Simulation summary

scalar-relativistic ωB97M-V predicts that the palladium–silver neutral-atom pair in isolation (head-on approach along the lowest potential curve found, at the stated c.m. energy) (remark: not checked against measurements) has a turning-point distance for a collision energy of 1 eV of 2.066 Å, a turning-point distance for a collision energy of 3 eV of 1.930 Å, a turning-point distance for a collision energy of 10 eV of 1.711 Å, a turning-point distance for a collision energy of 30 eV of 1.473 Å, a turning-point distance for a collision energy of 100 eV of 1.194 Å and a turning-point distance for a collision energy of 300 eV of 0.939 Å.